Calculated properties

HSE06 gives Zn₂HgCdTe₄ in Pm (biaxial ε∥ = -2.4%, (001) plane) a mean electron mass of 0.10 m_e. mBJ predicts that YKO₂ in P6₃/mmc has a mean electron mass of 1.01 m_e.